Computed values

gas-phase dissociation MoCp → Mo + Cp | ωB97M-V//ωB97X-D3(BJ) (remark: not checked against measurements) | BDE at 0 K 2.37 eV
dititanium nitride (Ti2N) (P42/mnm, no. 136), vacancy-mediated migration of gold, on Ti's site, paired with a vacancy of Ti | DFT (r2SCAN) (remark: not checked against measurements; activation energies built on it missed their lab check) | activation energy for migration in the [001] direction 2.39 eV | upper bound on the 3D migration barrier 2.78 eV | E_saddle,max (solute hops) − E_min (solute–vacancy pair) 1.00 eV
V_O in low-density a-InGaZnO4 (4.75 g/cm³) | DFT (r2SCAN) (remark: a learned potential made the glass; not checked against measurements; the RPA puts such levels lower in energy) | sample-to-sample standard deviation of the ε(+2/0) charge transition level, each charge state at its most stable site 0.07 eV
gas-phase reaction Al(CH3CH(CH2)CH3)2(CH3) → Al(CH3CH(CH2)CH3)(CH3CHCH2)(CH3) + CH3 | CCSD(T)//PBE0-D3(BJ) (remark: not checked against measurements) | enthalpy of reaction at 298 K 319.5 kJ/mol
cubic diamond (carbon), Se_C, in its lowest form at each charge | hybrid DFT (HSE06) | algebraically smallest eigenvalue of P_ij, the elastic dipole tensor, in the +1 charge state with E_F at the valence-band edge (positive if the crystal expands) 22.4 eV | intermediate principal double-force moment of the defect (elastic dipole, positive = expansive), charge +1, Fermi level at the top of the valence band 41.3 eV | largest principal value of the elastic dipole tensor in charge state +1 with the Fermi level at the VBM (positive for lattice expansion) 41.3 eV
4H-SiC (P63mc), interstitial Ti, net spin 0 μB at charge +4 and 1 μB at charge +3 | DD-r2SCAN (remark: an unsure charge correction; such values missed their lab check) | reorganization energy in charge state +4, from the optimized geometry of charge state +3 0.45 eV | Huang–Rhys factor for lattice relaxation after the charge-state change +3 → +4, evaluated in charge state +4 8.2 | energy of the effective phonon mode at charge +4, 1D configuration coordinate for the +4/+3 transition 48 meV | reorganization energy in charge state +3, from the optimized geometry of charge state +4 0.47 eV | Huang–Rhys factor for lattice relaxation after the charge-state change +4 → +3, evaluated in charge state +3 8.3 | energy of the effective phonon mode at charge +3, 1D configuration coordinate for the +4/+3 transition 50 meV
Zn-doped monoclinic Hf0.5Zr0.5O2 (P21/c) with Zn on 3.12% of cation sites and charge-compensating vacancies on 1.56% of O sites, stress-free, one quasi-random Zr16Hf15ZnO63 cell | DFT (r2SCAN) (remark: not checked against measurements) | pseudocubic lattice parameter, shortest axis 5.139 Å | median of the three pseudocubic lattice parameters 5.193 Å | longest edge of the pseudocubic cell 5.315 Å
initially unpassivated aluminum (110) surface with oxygen adsorbed to an areal density of 13.3 atoms/nm², reaction H2O(g) → O(surface) + H2(g), 0.90 nm² cell | rev-vdW-DF2//r2SCAN+rVV10 (remark: r2SCAN+rVV10 missed its lab check; a rebuilt layer, which a real surface needn't reach) | cumulative average reaction energy up to this coverage, starting from zero -2.36 eV
Y-substituted wurtzite GaN (33.3% cation-site substitution), (0001) film at +1% biaxial strain, one quasi-random Ga32Y16N48 cell, single domain | DFT (r2SCAN) (remark: not checked against measurements) | elastic constant C11 228 GPa | elastic constant C12 119 GPa | elastic constant C13 110 GPa | elastic constant C33 206 GPa | elastic constant C44 68 GPa
Mg3Au (P63/mmc, no. 194), r2SCAN structure | hybrid DFT (HSE06) | Fermi velocity averaged over the Fermi surface 11.0 ×10⁵ m/s
gas-phase reaction PdCp(allyl) + H2 → Pd(allyl)H + CpH | transition-state theory on ωB97M(2)//PBE0-D3(BJ) (remark: not checked against measurements; the saddle lies below the separated products; oxidative addition wasn't searched) | lg(k′/s⁻¹) at 200 °C and 100 Pa coreactant partial pressure, pseudo-first-order -8.9 | lg(k′/s⁻¹) at 300 °C and 100 Pa coreactant partial pressure, pseudo-first-order -6.6 | lg(k′/s⁻¹) at 400 °C and 100 Pa coreactant partial pressure, pseudo-first-order -5.1
gas-phase reaction e + MoClBr2 → MoClBr + Br⁺ + 2e | PBE0-D3(BJ)//ωB97X-D3(BJ) (remark: not checked against measurements) | thermochemical reaction threshold ΔE(0 K) 15.09 eV